| Crystal | Space group | Functional | net magnetic moment μ [Bohr magnetons per atom] |
|---|---|---|---|
| Al2FeNb6 | No. 189 | DFT-r2SCAN | 0.05 |